First-principles data

| compound | space group | case | functional | remark | result |
|---|---|---|---|---|---|
| monoclinic YSbF8 | P21/m | (100)-oriented surface, F-terminated, with half a plane of F and Sb beneath | r²SCAN | - | tensile surface stress averaged over directions 0.4 N/m |
| rocksaline MgMoN2 | - | missing N atom | r2SCAN with HSE06 band edges | - | zero phonon line (hole capture at charge -1) 0.66 eV; relaxation energy (hole capture at charge -1) 0.17 eV; mean phonon energy (hole capture at charge -1) 59 meV; lower bound on the Huang Rhys factor (hole capture at charge -1) 2.8; classical barrier to nonradiative capture (hole capture at charge -1) 0.36 eV; emission peak if radiative (hole capture at charge -1) 0.50 eV |
| alpha-GaN | - | Be in an interstitial position neighboring a Mn-for-Ga substitution | HSE06 | - | binding energy (positive if they attract) (Mn_Ga(+1) + Be_i(+2) → Mn_Ga–Be_i(+3)) -0.39 eV; binding energy (positive if they attract) (Mn_Ga(0) + Be_i(+2) → Mn_Ga–Be_i(+2)) 0.44 eV; binding energy (positive if they attract) (Mn_Ga(-1) + Be_i(+2) → Mn_Ga–Be_i(+1)) 1.33 eV |
| hexagonal La3CuSiS7 | P63 | antisite Si on the Cu sublattice | r2SCAN with HSE06 band edges | further charges may be stable | emission width at 300 K (hole capture at charge +1) 0.37 eV |
| FeB-type YCu | Pnma | (102)-oriented surface, terminated by 2 Cu, with Y beneath | r²SCAN | - | work function 3.2 eV |
| α-quartz SiO2 | P3221 | N-for-O substitution neighboring a C-for-Si substitution | HSE06 | some electrons of C_Si(-2) may be the host's own; the host may rearrange around C_Si(-2) | binding energy (positive if they attract) (Fermi level at the conduction band's bottom) 0.30 eV |
| C9H7NO4Zn | C2/c | F on O's site, site 8f at 0.06 0.1 0.57 | HSE06 | - | transition level above valence band (+1/0) 3.25 eV; transition level below conduction band (+1/0) 1.44 eV; transition level above valence band (0/-1) 4.59 eV; transition level below conduction band (0/-1) 0.10 eV |
| triclinic Ba2YAlSe5 | P-1 | La-for-Ba substitution, 2i site at (0.13, 0.48, 0.29), under the growth conditions most favorable for the defect | r2SCAN+rVV10 with HSE06 band edges | - | formation energy with Fermi level in mid gap -0.41 eV |
| Bi3InSn2Se8 | C2/m | Pm on Sn's site | r2SCAN+rVV10 with HSE06 band edges | 4f levels left out | transition level above valence band (+1/0) 0.65 eV; transition level below conduction band (+1/0) 0.00 eV |
| monoclinic Bi2O2(SO4) | C2/c | Cl-for-O substitution, 8f lattice site located at 0.25, 0.47, 0.62 | r2SCAN with HSE06 band edges | - | zero phonon line (hole capture at charge 0) 3.33 eV; relaxation energy (hole capture at charge 0) 1.11 eV; mean phonon energy (hole capture at charge 0) 44 meV; lower bound on the Huang Rhys factor (hole capture at charge 0) 25.3; classical barrier to nonradiative capture (hole capture at charge 0) 1.11 eV; emission peak if radiative (hole capture at charge 0) 2.22 eV |
| RhSb2 | P21/c | (010) surface, ending in Sb over Rh | r²SCAN | - | outer atoms move out from slab middle (Sb) 0.00 Å |
| lime (CaO) | - | small hole polaron | r²SCAN | - | trapping energy 0.18 eV; level above valence band 1.09 eV; distortion energy 0.91 eV |
| monoclinic La6Ir2TeSe3 | C2/m | (001)-oriented surface, terminated by half a plane of Te, with La beneath | r2SCAN+rVV10 | - | outer atoms move out from slab middle (Te) 0.18 Å |
| hexagonal Na6MgS4 | P63mc | Pm-for-Na substitution, 6c site (0.47, 0.53, 0.33) | r2SCAN with HSE06 band edges | further charges may be stable | unpaired electrons outside 4f shells (charge +2) 0.00; unpaired electrons outside 4f shells (charge +1) 1 |
| BeSiAsP | I212121 | Nb on Si's site, in the growth that favours it most | r2SCAN with HSE06 band edges | - | formation energy with Fermi level at valence band top (charge +1) 2.02 eV; formation energy with Fermi level at valence band top (charge 0) 2.58 eV; formation energy with Fermi level at valence band top (charge -1) 3.91 eV; formation energy with Fermi level at valence band top (charge -2) 6.37 eV |
| tetragonal K4Ru2OCl10 | I4/mmm | (103)-oriented surface, terminated by half a plane of KO, with 2 Cl beneath, from the bulk band edges | r2SCAN+rVV10 | - | ionization energy 5.8 eV |